* bare rutile TiO2(110), surface Ti atom (bonded to 5 O, and to C of the adsorbate; 0.9 Å below the adsorbate-free surface's top heavy atom) beside the adsorbed product of the step ZnEt2 → ZnEt* + Et*, coverage 0.87 per nm²: r²SCAN+rVV10 (remark: the product may have lower forms) smallest bond length d(Ti–O) 1.92 Å, longest Ti-O bond distance 2.37 Å, interatomic distance of the Ti-C bond (substrate to adsorbate) 2.07 Å